First-principles data

the study of a magnetic slab (r2SCAN) gives monoclinic Co3SeS5 in P2_1, monoclinic a surface moment enhancement Δm of the element with the largest magnetic moment of 0.03 μ_B.

the study of a magnetic slab (r2SCAN) predicts that rhombohedral cobalt tin sulfide Co3Sn2S2 in R-3m, rhombohedral has a surface moment enhancement Δm of the element with the largest magnetic moment of -0.42 μ_B.

the study of a magnetic slab (r2SCAN) predicts that monoclinic copper manganese sulfide CuMnS2 in Cm, monoclinic has a surface moment enhancement Δm of the element with the largest magnetic moment of -0.07 μ_B.

the study of a magnetic slab (r2SCAN) gives full-Heusler Co2MnSb a surface moment enhancement Δm of the element with the largest magnetic moment of 0.18 μ_B.

the study of a magnetic slab (r2SCAN) gives CuMnSe2 in I-42d a surface moment enhancement Δm of the element with the largest magnetic moment of -0.14 μ_B.

the study of a magnetic slab (r2SCAN) predicts that trigonal LiMn2Si2Te6 in P-31c, trigonal has a surface moment enhancement Δm of the element with the largest magnetic moment of -0.08 μ_B.